BEEF-vdW against the same structure relaxed again run on CsCl-type ruthenium monosilicide in Pm3̄m, cubic, compare: structure finished: energy above the lower-energy structure in the trial report (BEEF-vdW) = -1 meV per atom
BEEF-vdW against the same structure relaxed again run on orthorhombic tungsten diphosphide, compare: structure finished: energy above the lower-energy structure in the trial report (BEEF-vdW) = -6 meV per atom
BEEF-vdW against the same structure relaxed again run on rock-salt zirconium(III) nitride, compare: structure finished: energy above the lower-energy structure in the trial report (BEEF-vdW) = 8 meV per atom
BEEF-vdW against the same structure relaxed again run on Heusler Pd2ZrAl in Fm-3m, compare: structure finished: energy above the lower-energy structure in the trial report (BEEF-vdW) = -16 meV per atom